Task: estimate the r2SCAN result for K2SiAs2 (Ibam).
Answer: mass density 2.87 g/cm³, E_hull (compound itself excluded from the hull) -90 meV per atom and cohesive energy 3.01 eV atom⁻¹

In the lab, ZnSb2O6 (P42/mnm) shows a density of 6.73 g/cm³ (ordoñezite, calculated from X-ray cell).
Task: estimate the r2SCAN result for ZnSb2O6 (P4_2/mnm, no. 136).
Answer: mass density 6.60 g/cm³, E_hull (compound itself excluded from the hull) -117 meV per atom and cohesive energy 4.23 eV atom⁻¹

When TlCl (cubic, Pm-3m) is measured, the density is 7 g/cm³ (293 K).
Task: estimate the optB86b-vdW result for TlCl (Cmcm, no. 63).
Answer: mass density 6.64 g/cm³ and E_hull (compound itself excluded from the hull) 7 meV per atom

Q: What does r²SCAN+rVV10 give for Zr2CCl2 (P-3m1)?
A: The mass density is 4.81 g/cm³, the E_hull (compound itself excluded from the hull) is -128 meV per atom, the cohesive energy is 6.23 eV atom⁻¹ and the DOS(EF) is 0.27 per eV per atom.